First-principles data

## amorphous HfO2 surface with 6.7 F atoms per nm², reaction F* + aniline → NHPh* + HF, supercell area of 1.19 nm²
r2SCAN+rVV10 results
remark: one patch of a glass that a learned potential made; the slab has a lower form
partial charge of the reacting Hf atom at the transition state from Bader analysis: 2.80 e
partial charge of the reacting F atom at the transition state from Bader analysis: -0.73 e
partial charge of the reacting N atom at the transition state from Bader analysis: -1.33 e
partial charge of the reacting H atom at the transition state from Bader analysis: 0.75 e